Calculated properties

r2SCAN+rVV10 run on In2HfBr5Cl in I4mm finished: in-plane (ab) hole effective mass = 1.4 m₀, m*h,∥c = 0.53 m₀
r2SCAN+U run on LiMn3(HSeO3)6(SeO3)2 in R-3, no. 148 finished: in-plane (ab) hole effective mass = 12 m₀, m*h,∥c = 10 m₀
r²SCAN run on Ba9Nb2O(CN2)N8 in P-1, no. 2 finished: effective mass of holes in a direction inclined at 21° to [110] = 12 m₀, effective hole mass along a direction tilted 11° from the normal to the a–b plane = 15 m₀, effective mass of holes in a direction inclined at 8° to [1−10] = 18 m₀
r2SCAN+rVV10 run on NaBiH2F8 in P-1 finished: effective mass of holes in a direction inclined at 10° to [1−10] = 5.0 m₀, effective mass of holes in a direction inclined at 9° to [110] = 13 m₀
r2SCAN+rVV10 run on AgNbCl6 in C2/m, no. 12 finished: effective mass of holes in the [101] direction = 0.71 m₀, hole effective mass along the b axis = 3.5 m₀, effective mass of holes in a direction inclined at 2° to [10−1] = 23 m₀
r2SCAN+rVV10 run on SbAs3Te6 in P21/m, no. 11 finished: valence-band hole effective mass at an angle of 3° to a = 0.28 m₀, hole effective mass along the b axis = 0.45 m₀, effective hole mass along a direction tilted 3° from the normal to the a–b plane = 1.7 m₀
r2SCAN+U run on CrMoSiO6 in P42nm finished: in-plane (ab) hole effective mass = 1.9 m₀
r2SCAN+rVV10 run on C13H19NO3 in P21 finished: valence-band hole effective mass at an angle of 9° to a = 7.3 m₀, effective hole mass along a direction tilted 9° from the normal to the a–b plane = 11 m₀, hole effective mass along the b axis = 22 m₀
r2SCAN+U run on Tl3Mg2NiF9 in P-3m1, no. 164 finished: in-plane (ab) hole effective mass = 1.9 m₀, m*h,∥c = 1.9 m₀
r2SCAN+rVV10 run on KB5O7(OH)2·H2O in P21/c, no. 14 finished: effective mass of holes in a direction inclined at 15° to [10−1] = 14 m₀, hole effective mass along the b axis = 14 m₀, valence-band hole effective mass at an angle of 22° to the reciprocal axis a* = 35 m₀
r2SCAN+rVV10 run on Rb2Pa2NpSe6 in C2/m, no. 12 finished: hole effective mass along the b axis = 6.3 m₀, valence-band hole effective mass at an angle of 3° to a = 18 m₀
r2SCAN+rVV10 run on LuSCl in Pmmn, no. 59 finished: mh* along a = 0.55 m₀, hole effective mass along the b axis = 0.59 m₀